1. InGa3O6 (Cm): a learned potential, on slabs that it relaxed and DFT didn't mean surface energy of the equilibrium shape, from slabs that a learned potential relaxed and DFT didn't 1.28 J/m², share of the equilibrium shape on its main form of face, from slabs that a learned potential relaxed and DFT didn't 29 %, flatness of the equilibrium shape, from slabs that a learned potential relaxed and DFT didn't 1.21, elongation of the equilibrium shape, from slabs that a learned potential relaxed and DFT didn't 1.13, sphericity of the equilibrium shape, from slabs that a learned potential relaxed and DFT didn't 0.91
2. tetragonal NdGaSb2 (#122), face: (0 0 1): a learned potential, on slabs that it relaxed and DFT didn't mean surface energy of the equilibrium shape, from slabs that a learned potential relaxed and DFT didn't 0.93 J/m², share of the equilibrium shape on its main form of face, from slabs that a learned potential relaxed and DFT didn't 36 %, flatness of the equilibrium shape, from slabs that a learned potential relaxed and DFT didn't 1, elongation of the equilibrium shape, from slabs that a learned potential relaxed and DFT didn't 1.05, sphericity of the equilibrium shape, from slabs that a learned potential relaxed and DFT didn't 0.95, share of the equilibrium shape on {001}, from slabs that a learned potential relaxed and DFT didn't 4 %
3. tetragonal ZnCN2 (#122): a learned potential, on slabs that it relaxed and DFT didn't mean surface energy of the equilibrium shape, from slabs that a learned potential relaxed and DFT didn't 0.63 J/m², share of the equilibrium shape on its main form of face, from slabs that a learned potential relaxed and DFT didn't 72 %, flatness of the equilibrium shape, from slabs that a learned potential relaxed and DFT didn't 1, elongation of the equilibrium shape, from slabs that a learned potential relaxed and DFT didn't 2.16, sphericity of the equilibrium shape, from slabs that a learned potential relaxed and DFT didn't 0.815
4. tetragonal AgAl3As2Te2 (#115), face: (1 1 4): a learned potential, on slabs that it relaxed and DFT didn't mean surface energy of the equilibrium shape, from slabs that a learned potential relaxed and DFT didn't 0.63 J/m², share of the equilibrium shape on its main form of face, from slabs that a learned potential relaxed and DFT didn't 50 %, flatness of the equilibrium shape, from slabs that a learned potential relaxed and DFT didn't 1.58, elongation of the equilibrium shape, from slabs that a learned potential relaxed and DFT didn't 1, sphericity of the equilibrium shape, from slabs that a learned potential relaxed and DFT didn't 0.89, share of the equilibrium shape on {114}, from slabs that a learned potential relaxed and DFT didn't 50 %
5. Ho3ScO6 (R-3): a learned potential, on slabs that it relaxed and DFT didn't mean surface energy of the equilibrium shape, from slabs that a learned potential relaxed and DFT didn't 1.49 J/m², share of the equilibrium shape on its main form of face, from slabs that a learned potential relaxed and DFT didn't 22 %, flatness of the equilibrium shape, from slabs that a learned potential relaxed and DFT didn't 1.07, elongation of the equilibrium shape, from slabs that a learned potential relaxed and DFT didn't 1, sphericity of the equilibrium shape, from slabs that a learned potential relaxed and DFT didn't 0.94
6. triclinic Rh6Pd5 (#2), face: (1 0 -1): a learned potential, on slabs that it relaxed and DFT didn't mean surface energy of the equilibrium shape, from slabs that a learned potential relaxed and DFT didn't 2.44 J/m², share of the equilibrium shape on its main form of face, from slabs that a learned potential relaxed and DFT didn't 16 %, flatness of the equilibrium shape, from slabs that a learned potential relaxed and DFT didn't 1.01, elongation of the equilibrium shape, from slabs that a learned potential relaxed and DFT didn't 1.005, sphericity of the equilibrium shape, from slabs that a learned potential relaxed and DFT didn't 0.94, share of the equilibrium shape on {10−1}, from slabs that a learned potential relaxed and DFT didn't 2 %
7. monoclinic Sr3MgSi2O8 (#15): a learned potential, on slabs that it relaxed and DFT didn't mean surface energy of the equilibrium shape, from slabs that a learned potential relaxed and DFT didn't 1.23 J/m², share of the equilibrium shape on its main form of face, from slabs that a learned potential relaxed and DFT didn't 32 %, flatness of the equilibrium shape, from slabs that a learned potential relaxed and DFT didn't 1.06, elongation of the equilibrium shape, from slabs that a learned potential relaxed and DFT didn't 1.03, sphericity of the equilibrium shape, from slabs that a learned potential relaxed and DFT didn't 0.932
8. InSi2Bi (I-42d): a learned potential, on slabs that it relaxed and DFT didn't mean surface energy of the equilibrium shape, from slabs that a learned potential relaxed and DFT didn't 0.546 J/m², share of the equilibrium shape on its main form of face, from slabs that a learned potential relaxed and DFT didn't 72 %, flatness of the equilibrium shape, from slabs that a learned potential relaxed and DFT didn't 1.04, elongation of the equilibrium shape, from slabs that a learned potential relaxed and DFT didn't 1, sphericity of the equilibrium shape, from slabs that a learned potential relaxed and DFT didn't 0.92
9. Gd2B4O9 (P-1): a learned potential, on slabs that it relaxed and DFT didn't mean surface energy of the equilibrium shape, from slabs that a learned potential relaxed and DFT didn't 1.09 J/m², share of the equilibrium shape on its main form of face, from slabs that a learned potential relaxed and DFT didn't 21 %, flatness of the equilibrium shape, from slabs that a learned potential relaxed and DFT didn't 1.196, elongation of the equilibrium shape, from slabs that a learned potential relaxed and DFT didn't 1.13, sphericity of the equilibrium shape, from slabs that a learned potential relaxed and DFT didn't 0.91
10. monoclinic La6Rh3Pd (#11), face: (0 0 1): a learned potential, on slabs that it relaxed and DFT didn't mean surface energy of the equilibrium shape, from slabs that a learned potential relaxed and DFT didn't 0.94 J/m², share of the equilibrium shape on its main form of face, from slabs that a learned potential relaxed and DFT didn't 22 %, flatness of the equilibrium shape, from slabs that a learned potential relaxed and DFT didn't 1.246, elongation of the equilibrium shape, from slabs that a learned potential relaxed and DFT didn't 1.1, sphericity of the equilibrium shape, from slabs that a learned potential relaxed and DFT didn't 0.94, share of the equilibrium shape on {001}, from slabs that a learned potential relaxed and DFT didn't 3 %
11. monoclinic BaGa2As2 (#14): a learned potential, on slabs that it relaxed and DFT didn't mean surface energy of the equilibrium shape, from slabs that a learned potential relaxed and DFT didn't 0.61 J/m², share of the equilibrium shape on its main form of face, from slabs that a learned potential relaxed and DFT didn't 56 %, flatness of the equilibrium shape, from slabs that a learned potential relaxed and DFT didn't 1.27, elongation of the equilibrium shape, from slabs that a learned potential relaxed and DFT didn't 1, sphericity of the equilibrium shape, from slabs that a learned potential relaxed and DFT didn't 0.86
12. cubic Rb2MnH6 (#225), face: (1 0 0): a learned potential, on slabs that it relaxed and DFT didn't mean surface energy of the equilibrium shape, from slabs that a learned potential relaxed and DFT didn't 0.18 J/m², share of the equilibrium shape on its main form of face, from slabs that a learned potential relaxed and DFT didn't 58 %, flatness of the equilibrium shape, from slabs that a learned potential relaxed and DFT didn't 1, elongation of the equilibrium shape, from slabs that a learned potential relaxed and DFT didn't 1, sphericity of the equilibrium shape, from slabs that a learned potential relaxed and DFT didn't 0.92, share of the equilibrium shape on {100}, from slabs that a learned potential relaxed and DFT didn't 0.00 %
13. Ba4Y2Cu6NiO15 (Amm2): a learned potential, on slabs that it relaxed and DFT didn't mean surface energy of the equilibrium shape, from slabs that a learned potential relaxed and DFT didn't 1.13 J/m², share of the equilibrium shape on its main form of face, from slabs that a learned potential relaxed and DFT didn't 37 %, flatness of the equilibrium shape, from slabs that a learned potential relaxed and DFT didn't 1.221, elongation of the equilibrium shape, from slabs that a learned potential relaxed and DFT didn't 1.03, sphericity of the equilibrium shape, from slabs that a learned potential relaxed and DFT didn't 0.94
14. orthorhombic BaY2NiO5 (#71): a learned potential, on slabs that it relaxed and DFT didn't mean surface energy of the equilibrium shape, from slabs that a learned potential relaxed and DFT didn't 1.20 J/m², share of the equilibrium shape on its main form of face, from slabs that a learned potential relaxed and DFT didn't 38 %, flatness of the equilibrium shape, from slabs that a learned potential relaxed and DFT didn't 1.12, elongation of the equilibrium shape, from slabs that a learned potential relaxed and DFT didn't 1.02, sphericity of the equilibrium shape, from slabs that a learned potential relaxed and DFT didn't 0.92
15. Ruddlesden–Popper Sr4V3O10: a learned potential, on slabs that it relaxed and DFT didn't mean surface energy of the equilibrium shape, from slabs that a learned potential relaxed and DFT didn't 1.064 J/m², share of the equilibrium shape on its main form of face, from slabs that a learned potential relaxed and DFT didn't 40 %, flatness of the equilibrium shape, from slabs that a learned potential relaxed and DFT didn't 1.3, elongation of the equilibrium shape, from slabs that a learned potential relaxed and DFT didn't 1, sphericity of the equilibrium shape, from slabs that a learned potential relaxed and DFT didn't 0.88
16. orthorhombic Sc4BiS2 (#63): a learned potential, on slabs that it relaxed and DFT didn't mean surface energy of the equilibrium shape, from slabs that a learned potential relaxed and DFT didn't 1.04 J/m², share of the equilibrium shape on its main form of face, from slabs that a learned potential relaxed and DFT didn't 51 %, flatness of the equilibrium shape, from slabs that a learned potential relaxed and DFT didn't 1.004, elongation of the equilibrium shape, from slabs that a learned potential relaxed and DFT didn't 1.22, sphericity of the equilibrium shape, from slabs that a learned potential relaxed and DFT didn't 0.91
17. tetragonal ordered Ga0.5Al0.5Bi (#122): a learned potential, on slabs that it relaxed and DFT didn't mean surface energy of the equilibrium shape, from slabs that a learned potential relaxed and DFT didn't 0.56 J/m², share of the equilibrium shape on its main form of face, from slabs that a learned potential relaxed and DFT didn't 36 %, flatness of the equilibrium shape, from slabs that a learned potential relaxed and DFT didn't 1, elongation of the equilibrium shape, from slabs that a learned potential relaxed and DFT didn't 1.01, sphericity of the equilibrium shape, from slabs that a learned potential relaxed and DFT didn't 0.96
18. TaTc (Pm-3m): a learned potential, on slabs that it relaxed and DFT didn't mean surface energy of the equilibrium shape, from slabs that a learned potential relaxed and DFT didn't 3.89 J/m², share of the equilibrium shape on its main form of face, from slabs that a learned potential relaxed and DFT didn't 46 %, flatness of the equilibrium shape, from slabs that a learned potential relaxed and DFT didn't 1, elongation of the equilibrium shape, from slabs that a learned potential relaxed and DFT didn't 1, sphericity of the equilibrium shape, from slabs that a learned potential relaxed and DFT didn't 0.97
19. orthorhombic CaSc2S4 (#62): a learned potential, on slabs that it relaxed and DFT didn't mean surface energy of the equilibrium shape, from slabs that a learned potential relaxed and DFT didn't 0.90 J/m², share of the equilibrium shape on its main form of face, from slabs that a learned potential relaxed and DFT didn't 33 %, flatness of the equilibrium shape, from slabs that a learned potential relaxed and DFT didn't 1.13, elongation of the equilibrium shape, from slabs that a learned potential relaxed and DFT didn't 1.009, sphericity of the equilibrium shape, from slabs that a learned potential relaxed and DFT didn't 0.93
20. orthorhombic LaNi2PtB (#74): a learned potential, on slabs that it relaxed and DFT didn't mean surface energy of the equilibrium shape, from slabs that a learned potential relaxed and DFT didn't 1.84 J/m², share of the equilibrium shape on its main form of face, from slabs that a learned potential relaxed and DFT didn't 35 %, flatness of the equilibrium shape, from slabs that a learned potential relaxed and DFT didn't 1.145, elongation of the equilibrium shape, from slabs that a learned potential relaxed and DFT didn't 1.07, sphericity of the equilibrium shape, from slabs that a learned potential relaxed and DFT didn't 0.96
21. monoclinic Fe2P5O16 (#13): a learned potential, on slabs that it relaxed and DFT didn't mean surface energy of the equilibrium shape, from slabs that a learned potential relaxed and DFT didn't 0.60 J/m², share of the equilibrium shape on its main form of face, from slabs that a learned potential relaxed and DFT didn't 38 %, flatness of the equilibrium shape, from slabs that a learned potential relaxed and DFT didn't 1.18, elongation of the equilibrium shape, from slabs that a learned potential relaxed and DFT didn't 1.08, sphericity of the equilibrium shape, from slabs that a learned potential relaxed and DFT didn't 0.89
22. cubic YSc3O6 (#206), face: (2 1 1): a learned potential, on slabs that it relaxed and DFT didn't mean surface energy of the equilibrium shape, from slabs that a learned potential relaxed and DFT didn't 1.23 J/m², share of the equilibrium shape on its main form of face, from slabs that a learned potential relaxed and DFT didn't 100 %, flatness of the equilibrium shape, from slabs that a learned potential relaxed and DFT didn't 1, elongation of the equilibrium shape, from slabs that a learned potential relaxed and DFT didn't 1, sphericity of the equilibrium shape, from slabs that a learned potential relaxed and DFT didn't 0.846, share of the equilibrium shape on {211}, from slabs that a learned potential relaxed and DFT didn't 0.00 %
23. two-layer pseudowollastonite (CaSiO3) (#15): a learned potential, on slabs that it relaxed and DFT didn't mean surface energy of the equilibrium shape, from slabs that a learned potential relaxed and DFT didn't 1.05 J/m², share of the equilibrium shape on its main form of face, from slabs that a learned potential relaxed and DFT didn't 25 %, flatness of the equilibrium shape, from slabs that a learned potential relaxed and DFT didn't 1.149, elongation of the equilibrium shape, from slabs that a learned potential relaxed and DFT didn't 1.32, sphericity of the equilibrium shape, from slabs that a learned potential relaxed and DFT didn't 0.91
24. Pd2Se3 (Pmmn): a learned potential, on slabs that it relaxed and DFT didn't mean surface energy of the equilibrium shape, from slabs that a learned potential relaxed and DFT didn't 0.34 J/m², share of the equilibrium shape on its main form of face, from slabs that a learned potential relaxed and DFT didn't 72 %, flatness of the equilibrium shape, from slabs that a learned potential relaxed and DFT didn't 4.922, elongation of the equilibrium shape, from slabs that a learned potential relaxed and DFT didn't 1.29, sphericity of the equilibrium shape, from slabs that a learned potential relaxed and DFT didn't 0.60